Simulation summary

Ti2Pt2GaSb [I-42d], (101) surface, ending in half a plane of Pt over TiSb, Pt and TiGa, from the bulk band edges / DFT-HSE06 / E_vac − E_CBM 3.31 eV
monoclinic Ag2Ga2SeTe3(110) [C2, no. 5], outermost layer Te, subsurface Ga, Te and Ga, from the bulk band edges / r2SCAN+rVV10 / E_vac − E_CBM 4.43 eV
BaCu2S2 [I4/mmm], (101) surface, ending in S over Cu, from the bulk band edges / DFT-r2SCAN / E_vac − E_CBM 3.87 eV
Cu2Al2Te3Se [C2], (20-1) surface, ending in Cu over Se, from the bulk band edges / DFT-HSE06 / E_vac − E_CBM 3.42 eV
Pb2ZrTiO6 [P4mm], (110) surface, ending in ZrTiO4 over Pb2O2, from the bulk band edges / DFT-r2SCAN / E_vac − E_CBM 2.49 eV
tetragonal As2InO8Sc(100) [I-4m2, no. 119], outermost layer 2 O, subsurface ScInAs2O4, from the bulk band edges / DFT-HSE06 / E_vac − E_CBM 4.45 eV
Cd4Te3Se [R3m], (10-116) surface, ending in Cd4Te3Se over Cd4Te3Se, from the bulk band edges / r2SCAN+rVV10 / E_vac − E_CBM 4.71 eV
orthorhombic Ba3S5Si(010) [Pnma, no. 62], outermost layer Ba, subsurface S, from the bulk band edges / r2SCAN+rVV10 / E_vac − E_CBM 0.22 eV